HSE06 on r2SCAN geometries run on InGaZnO4 quenched into the amorphous state at 3 K ps⁻¹, O atom (bonded to 1 Ga and 2 Zn; 3.01 Å from the defect) at interstitial H (charge -1; as H on metal; nearest metals Ga at 1.6 Å, In at 2.1 Å, Zn at 2.6 Å, Zn at 3.2 Å and Zn at 3.3 Å) (remark: such values missed their lab check; a learned potential made the glass; usually not the lowest form at this charge; includes a lasting rearrangement of the glass) finished: electric quadrupole coupling constant C_Q of the O-17 nucleus = 5.35 MHz